First-principles data

monoclinic RhRu2 (space group #15) was studied in r²SCAN, where its volume per atom equals 14 Å³/atom.